{"compound": "MnPS3", "space_group": "P-31m", "method": "r2SCAN+rVV10", "hull distance [meV atom⁻¹]": 0.0, "E_coh per atom [eV per atom]": 3.92, "ρ_calc [g/cc]": 2.95}